DFT results

Crystal, Space group, Case, Method, Mean density of states in a window of roughly ±0.4 eV centred on EF [states/eV per atom]
orthorhombic Ti₈Si₄CdSb₁₁, Imm2, -, DFT-HSE06, 0.329
trigonal Ti₂As, P31m, "Hf-on-Ti substitution (11-fold site), 1 out of 18", r2SCAN+D3(BJ)+SOC, 0.927